Simulation summary

Formula & Symmetry & Theory & Result \\
\hline
ordered NbWS2.5Te0.5Se & Pm, no. 6 & r2SCAN+D3(BJ) & average bond length from Se to its 3 closest atoms 2.561 Å; average bond length from Te to its 3 closest atoms 2.838 Å \\
In6S3SeTe2 & Cm, no. 8 & PBE+D3(BJ) & average bond length from Se to its 3 closest atoms 2.635 Å; average bond length from Te to its 3 closest atoms 2.809 Å \\
ordered MoS1.25Te0.25Se0.5 & Pm, no. 6 & PBE+D3(BJ) & average bond length from Se to its 3 closest atoms 2.526 Å; average bond length from Te to its 3 closest atoms 2.696 Å \\
Sn4S5TeSe2 & Cm & DFT-r2SCAN & average bond length from Se to its 3 closest atoms 2.722 Å; average bond length from Te to its 3 closest atoms 2.885 Å \\
Ge4SeS3 & Pm & rev-vdW-DF2 & average bond length from Se to its 3 closest atoms 2.584 Å; average bond length from S to its 3 closest atoms 2.471 Å \\
ordered SnS1.25Te0.5Se0.25 & Cm, no. 8 & DFT-PBE & average bond length from Se to its 3 closest atoms 2.765 Å; average bond length from Te to its 3 closest atoms 3.007 Å \\
Sn4S5Se3 & Pm & PBE+D3(BJ) & average bond length from Se to its 3 closest atoms 2.701 Å \\
ordered W0.25Mo0.75Se1.5Te0.5 & Pm, no. 6 & PBE+D3(BJ) & average bond length from Se to its 3 closest atoms 2.536 Å \\
HfPt2Se3S2Te & Cm & r2SCAN+D3(BJ) & average bond length from Se to its 3 closest atoms 2.540 Å; average bond length from S to its 3 closest atoms 2.462 Å \\
ordered GeS0.5Te0.25Se0.25 & Pm, no. 6 & rVV10 & average bond length from Se to its 3 closest atoms 2.630 Å; average bond length from Te to its 3 closest atoms 2.795 Å \\
molybdomenite (O3PbSe) & - & DFT-PBEsol & average bond length from Se to its 3 closest atoms 1.725 Å \\
ordered Sb2Se0.5S1.5Te & Pm, no. 6 & PBE+D3(BJ) & average bond length from Se to its 3 closest atoms 2.817 Å; average bond length from S to its 3 closest atoms 2.693 Å \\
ordered BiSbS0.5Se2.5 & Pm, no. 6 & PBE+D3(BJ) & average bond length from Se to its 3 closest atoms 2.903 Å \\
Sn4S6TeSe & Cm & DFT-PBE & average bond length from Se to its 3 closest atoms 2.726 Å; average bond length from Te to its 3 closest atoms 2.910 Å \\
Hf2SSe5Zr & Cm, no. 8 & r2SCAN+D3(BJ) & average bond length from Se to its 3 closest atoms 2.670 Å \\
Sn2S3Se & P21/m & PBE+D3(BJ) & average bond length from Se to its 3 closest atoms 2.701 Å \\
ordered AsSbSe0.5STe1.5 & P-1, no. 2 & PBE+D3(BJ) & average bond length from Se to its 3 closest atoms 2.754 Å \\
ordered Bi2Se1.5S1.5 & P2/m, no. 10 & PBE+D3(BJ) & average bond length from Se to its 3 closest atoms 2.909 Å; average bond length from S to its 3 closest atoms 2.823 Å \\
ordered Sn0.5Ge0.5Se1.5S0.5 & Pm, no. 6 & PBE+D3(BJ) & average bond length from Se to its 3 closest atoms 2.645 Å; average bond length from S to its 3 closest atoms 2.526 Å \\
ordered Ga2Se1.5Te1.5 & Cm, no. 8 & PBE+D3(BJ) & average bond length from Se to its 3 closest atoms 2.625 Å \\
ordered P2Se0.5S2.5 & Cm, no. 8 & PBE+D3(BJ) & average bond length from Se to its 3 closest atoms 2.456 Å; average bond length from S to its 3 closest atoms 2.356 Å \\
W3MoS5Se3 & Pm & rev-vdW-DF2 & average bond length from Se to its 3 closest atoms 2.541 Å \\
ordered Sn0.25Ge0.75Se0.25S0.25Te0.5 & Pm, no. 6 & DFT-PBE & average bond length from Se to its 3 closest atoms 2.749 Å; average bond length from S to its 3 closest atoms 2.520 Å \\
ordered NbMoSe1.5S1.5 & Pm, no. 6 & DFT-r2SCAN & average bond length from Se to its 3 closest atoms 2.573 Å; average bond length from S to its 3 closest atoms 2.480 Å \\
HfSe4Sn & Pc, no. 7 & DFT-PBEsol & average bond length from Se to its 3 closest atoms 2.718 Å \\